Simulation summary

With DFT (PBEsol), we obtain for Pb3ZrTi2O9 in Pm a cell volume per atom of 13.2 Å3/atom.